Calculated properties

| compound | symmetry | system | functional | remark | result |
|---|---|---|---|---|---|
| Sc2Ti2GaGe | P4mm | 1 + 1 superlattice | r²SCAN | - | formation energy -0.67 eV/atom |
| Ba2SrMgSe2S2 | Pm | 1 + 1 superlattice | MACE-MPA-0 (machine-learned potential) | - | volume 29.8 Å³/atom |
| FeCoPt2Ni2 | P-6m2 | 2/2 superlattice | GGA-PBEsol | - | magnetic moment 1.11 μB/atom |
| LaAg2AlIn | P4/mmm | 2/2 superlattice | LAK | - | calculated band gap 0.00 eV |
| Mg4NiPdAl2 | P-6m2 | 1/1 superlattice | HSE | - | calculated band gap 0.00 eV |
| EuZnGe | P6_3/mmc | - | MACE-MPA-0 (machine-learned potential) | - | formation energy -0.58 eV/atom |
| ordered BaZn0.5Hg0.5O2 | P2_1/m | 2/2 superlattice | RS-DDH | - | onset of strong absorption (10 per μm) 5.571 eV; reflectance at 589 nm 7.707 %; refractive index at 589 nm 1.769; extinction coefficient at 589 nm 0.000; refractive index at 193 nm 2.110; extinction coefficient at 193 nm 0.336 |
| LuVCo4 | F-43m | - | r²SCAN | doubtful | formation energy -0.05 eV/atom |
| Hf2HgN | P6_3/mmc | - | HSE | - | density of states within about 0.4 eV of the Fermi level 0.262 states/eV per atom |
| Sc4FeCo | I422 | - | HSE | - | density of states within about 0.4 eV of the Fermi level 0.720 states/eV per atom |
| PNBrCl | Cm | 1/1 superlattice | PET-MAD-S 1.6+D3(BJ) (machine-learned potential) | - | formation energy -0.67 eV/atom |
| Mo4Fe | I4/m | - | GGA-PBEsol | - | volume 14.6 Å³/atom |
| La2Au8InAg | P-4m2 | 1/1 superlattice | WC | - | calculated band gap 0.00 eV |
| SrRhNiBiSb | Pma2 | 2/2 superlattice | mBEEF | doubtful: it includes the strain energy of another functional's geometry | formation energy -0.60 eV/atom |
| CaCe3S4 | Cmmm | - | r²SCAN | doubtful: it includes the strain energy of another functional's geometry | formation energy -2.27 eV/atom |
| NbS | P-6m2 | - | SOGGA | - | density of states within about 0.4 eV of the Fermi level 0.567 states/eV per atom |